[GGA-PBEsol] AgAl4Au3 (I4mm, tetragonal): volume = 16.4 Å³ per atom
[DFT-LDA] AlGaO2Cl2 (Pmm2): volume = 14.7 Å³ per atom
[MACE-MPA-0 (machine-learned potential)] BaCaNi2Si2 (P4mm, tetragonal): shear modulus (Hill average) = 23.62 GPa, Young's modulus (Hill average) = 57.65 GPa, elastic constant C11 = 106.3 GPa, elastic constant C12 = 5.14 GPa, elastic constant C13 = 21.57 GPa, elastic constant C33 = 33.97 GPa
[HSE] Ca3Sn (Pm-3m, cubic): formation energy = -0.48 eV per atom
[r²SCAN] titanium orthosilicate (Cmmm, orthorhombic): electron effective mass = 0.92 electron masses
[r²SCAN] As3Ga4In2Sb3 (P3m1, trigonal): formation energy = -0.31 eV per atom
[r²SCAN] CdF6SrZn (P312, trigonal) (remark: doubtful: two programs disagree under PBEsol): birefringence (extraordinary less ordinary index) = -0.038
[vdW-DF-C09] F6NiSn (R-3, rhombohedral) (remark: doubtful: it relaxed to a cell whose proportions differ from the given one's by over 8%): lowest optical phonon at the zone centre (negative if imaginary) = 138.9 cm⁻¹
[r2SCAN-L] Pt2Ru (Cmcm, orthorhombic): volume = 15.1 Å³ per atom
[optB88-vdW] CuPdSi2 (P4/mmm, tetragonal): density of states within about 0.2 eV of the Fermi level = 0.389 states/eV per atom
[r²SCAN] Ca2MgN2 (C2/m, monoclinic), ε_biax = +0.5% in the (001) plane: volume = 17.5 Å³ per atom
[HSE12] As2PSb3Sc6 (C2/m, monoclinic): theoretical band gap = 0.00 eV